rock-salt AgCl (Fm-3m): calculated and measured properties

Static dielectric constant. Experiment gives 11.2 (293 K, at 10 kHz) and 12.3 (rock salt (B1), at 1 MHz). Calculations give 11.39 with DFT-LDA, 11.74 with PBE+D3(BJ), 14.3 with HSE, 10.5 with HSE06+D3, 10.1 with r2SCAN+D3, 17.6 with B3LYP, 12.17 with GGA-PBEsol, 11.9 with PBE+D3, 10.8 with r2SCAN0, 11.1 with revPBE+D3, 11.7 with HSEsol, 13.9 with PBE0, 15.23 with GGA-PBE and 10.94 with r²SCAN.

Lattice constant a. In the lab it is 5.549 Å (chlorargyrite, rock salt, 299 K, X-ray diffraction), 5.55 Å (cubic), 5.549 Å (298 K) and 5.556 Å (rock salt). Calculations give 5.52 Å with optB86b-vdW, 5.681 Å with LAK, 5.722 Å with revPBE, 5.561 Å with r2SCAN0, 5.355 Å with DFT-LDA, 5.528 Å with SCAN, 5.541 Å with r²SCAN, 5.606 Å with HSE, 5.484 Å with AM05, 5.511 Å with PBE+D3, 5.445 Å with GGA-PBEsol, 5.592 Å with rVV10, 5.601 Å with PBE0 and 5.606 Å with GGA-PBE.

Transverse speed of sound. In the lab it is 1.206 km/s (rock salt, 300 K, Hill average of single-crystal constants, ultrasonic pulse) and 1.194 km/s (rock salt, 293 K, Hill average of single-crystal constants, ultrasonic pulse). Calculations give 1.163 km/s with PET-OMAD-S (machine-learned potential), 1.1 km/s with BLYP, 1.23 km/s with r2SCAN+D4, 1.19 km/s with BEEF-vdW, 1.13 km/s with GGA-PBE, 1.244 km/s with PBE+D3, 1.22 km/s with optB88-vdW, 1.22 km/s with r2SCAN+rVV10, 0.945 km/s with MACE-MPA-0 (machine-learned potential), 1.27 km/s with vdW-DF2, 1.12 km/s with AM05, 1.194 km/s with DFT-LDA, 1.149 km/s with GGA-PBEsol and 1.22 km/s with r²SCAN.

Cohesive energy. In the lab it is 533.3 kJ/mol, or 2.7636 eV per atom (enthalpy of atomisation at 298 K), 127 kcal/mol, or 2.75 eV per atom (six-coordinate structure), 127.5 kcal/mol, or 2.764 eV per atom (NaCl type) and 545 kJ/mol, or 2.82 eV per atom (heats of formation). Calculations give 2.43 eV/atom with GGA-PBE, 2.56 eV/atom with RPA, on the r2SCAN structure, 2.62 eV/atom with diffusion Monte Carlo on cohesion (with LDA's fixed nodes), 2.79 eV/atom with AFQMC, on the r2SCAN structure, 2.64 eV/atom with diffusion Monte Carlo, on the r2SCAN structure, 2.91 eV/atom with r2SCAN+rVV10, 2.792 eV/atom with AFQMC, 2.73 eV/atom with r²SCAN and 2.79 eV/atom with AFQMC on cohesion (with the RPA's size correction).

C44. Measurements give 6.2 GPa (295 K). Calculations give 7.6 GPa with HSE, 4.71 GPa with PET-OMAD-S (machine-learned potential), 4.5 GPa with optB86b-vdW, 5.5 GPa with rVV10, 7 GPa with r2SCAN0, 6.9 GPa with revPBE, 4.63 GPa with GGA-PBEsol, 6.2 GPa with r2SCANh, 4.33 GPa with DFT-LDA, 5.6 GPa with r²SCAN, 7.5 GPa with PBE0, 8.4 GPa with BLYP, 6.18 GPa with GGA-PBE and 2.3 GPa with revTPSS.

Young's modulus. Experiment gives 19.99 GPa (single crystal). Calculations give 6.72 GPa with SevenNet-0 (machine-learned potential), 25.1 GPa with r2SCANh, 22.32 GPa with GGA-PBEsol, 23.1 GPa with HSE, 26.9 GPa with HSEsol, 22.8 GPa with rev-vdW-DF2, 19.6 GPa with GGA-PBE, 16.3 GPa with revTPSS, 24.01 GPa with LAK, 25.46 GPa with DFT-LDA, 22.1 GPa with optB86b-vdW, 23.5 GPa with PBE0, 23.8 GPa with r²SCAN and 13.8 GPa with MACE-MPA-0 (machine-learned potential).